DFT results

With LAK on r²SCAN geometries, we obtain for a Ga atom (bonded to 4 O at 1.79 to 1.91 Å) in amorphous InGaZnO4 (defect-free, quenched sample 5) (remark: such values missed their lab check; a learned potential made the glass) a ⁷¹Ga C_Q of 21.8 MHz.